Computed values

CoFeMn (Cmme), superlattice with 2/2 periodicity; DFT-PBEsol; average distance d$_{avg}$ from Co to the 8 nearest atoms 2.412 Å